DFT results

When TaLaSr2O6 [#12] is calculated with PBEsol, the bulk modulus B0 is 133 GPa.
When ZrMg6O8 [#225] is calculated with PET-OMAD-S+D3(BJ) (machine-learned potential), the bulk modulus B0 is 136 GPa.
We ran PBEsol on NiFeHfSi2 [#119] and found that its bulk modulus B0 is 199 GPa.
When MgCaRb2As2 [#115] is calculated with N12, the bulk modulus B0 is 22 GPa.
When Ni2Ir3La [#191] is calculated with PET-OMat-S (machine-learned potential), the bulk modulus B0 is 195 GPa.
When CoZr5 [#123] is calculated with PET-OMat-S (machine-learned potential), the bulk modulus B0 is 95 GPa.
We ran PET-OMAD-S (machine-learned potential) on Ta2VC3 [P-3m1] and found that its bulk modulus B0 is 302 GPa.
We ran LDA on Al2Ni3Ca [#191] and found that its bulk modulus B0 is 130 GPa.
When ordered PbGe3.5Si0.5 [#8] is calculated with MACE-MPA-0 (machine-learned potential), the bulk modulus B0 is 51 GPa.
We ran PBEsol on MgZnGe2P4 [I-4] and found that its bulk modulus B0 is 75 GPa.
When Ni4Ir2NbTa5 [#139] is calculated with PBEsol, the bulk modulus B0 is 242 GPa.
We ran HSE06 on Al3Zn2Mg [#65] and found that its bulk modulus B0 is 69 GPa.